DFT results

Within r2SCAN, tetragonal Sn3Ag4Ba2Sb (P-4m2, tetragonal) is found to have an average atomic basin volume of barium from Bader analysis of 28.1 Å^3, an average atomic basin volume of silver from Bader analysis of 24.3 Å^3, an average atomic basin volume of tin from Bader analysis of 28.7 Å^3 and an average atomic basin volume of antimony from Bader analysis of 31.1 Å^3. orthorhombic Ga7Fe5La (Imm2, orthorhombic) was studied in r2SCAN, where its average atomic basin volume of lanthanum from Bader analysis equals 20.2 Å^3, its average atomic basin volume of iron from Bader analysis equals 13.2 Å^3 and its average atomic basin volume of gallium from Bader analysis equals 16.0 Å^3. Within r²SCAN+rVV10, triclinic C18H17NO3S (P-1, triclinic) is found to have an average atomic basin volume of carbon from Bader analysis of 9.8 Å^3, an average atomic basin volume of hydrogen from Bader analysis of 5.9 Å^3, an average atomic basin volume of oxygen from Bader analysis of 14.7 Å^3, an average atomic basin volume of nitrogen from Bader analysis of 13.6 Å^3 and an average atomic basin volume of sulfur from Bader analysis of 25.8 Å^3. Within r²SCAN+U, tetragonal MnZnBi2O6 (P4mm, tetragonal) is found to have an average atomic basin volume of bismuth from Bader analysis of 18.5 Å^3, an average atomic basin volume of zinc from Bader analysis of 9.3 Å^3, an average atomic basin volume of manganese from Bader analysis of 7.3 Å^3 and an average atomic basin volume of oxygen from Bader analysis of 12.4 Å^3. hexagonal SnNb4C2As (P-6m2, hexagonal) was studied in r2SCAN, where its average atomic basin volume of niobium from Bader analysis equals 13.2 Å^3, its average atomic basin volume of tin from Bader analysis equals 24.7 Å^3, its average atomic basin volume of carbon from Bader analysis equals 11.8 Å^3 and its average atomic basin volume of arsenic from Bader analysis equals 20.0 Å^3. Within r2SCAN, monoclinic TaBa2N3 (C2/c, monoclinic) is found to have an average atomic basin volume of barium from Bader analysis of 26.1 Å^3, an average atomic basin volume of tantalum from Bader analysis of 12.3 Å^3 and an average atomic basin volume of nitrogen from Bader analysis of 19.0 Å^3. Within r2SCAN, monoclinic Sn3Pd4Y (Pm, monoclinic) is found to have an average atomic basin volume of yttrium from Bader analysis of 14.9 Å^3, an average atomic basin volume of palladium from Bader analysis of 19.9 Å^3 and an average atomic basin volume of tin from Bader analysis of 20.3 Å^3. Within r2SCAN, tetragonal Al4RhCo3 (P4/mmm, tetragonal) is found to have an average atomic basin volume of cobalt from Bader analysis of 17.9 Å^3, an average atomic basin volume of rhodium from Bader analysis of 21.0 Å^3 and an average atomic basin volume of aluminum from Bader analysis of 5.1 Å^3. Within r2SCAN, monoclinic SnPtLa4 (P21/m, monoclinic) is found to have an average atomic basin volume of lanthanum from Bader analysis of 29.4 Å^3, an average atomic basin volume of platinum from Bader analysis of 35.7 Å^3 and an average atomic basin volume of tin from Bader analysis of 46.7 Å^3. rhombohedral InZr3N (R-3c, rhombohedral) was studied in r2SCAN, where its average atomic basin volume of zirconium from Bader analysis equals 16.7 Å^3, its average atomic basin volume of indium from Bader analysis equals 29.1 Å^3 and its average atomic basin volume of nitrogen from Bader analysis equals 12.5 Å^3. Within r2SCAN, monoclinic Sn3Ga2Sr2 (C2/m, monoclinic) is found to have an average atomic basin volume of strontium from Bader analysis of 20.5 Å^3, an average atomic basin volume of gallium from Bader analysis of 23.1 Å^3 and an average atomic basin volume of tin from Bader analysis of 34.4 Å^3. Within r²SCAN+rVV10, tetragonal PtRhBa2N (P4/mmm, tetragonal) is found to have an average atomic basin volume of barium from Bader analysis of 24.7 Å^3, an average atomic basin volume of rhodium from Bader analysis of 23.2 Å^3, an average atomic basin volume of platinum from Bader analysis of 34.2 Å^3 and an average atomic basin volume of nitrogen from Bader analysis of 12.4 Å^3.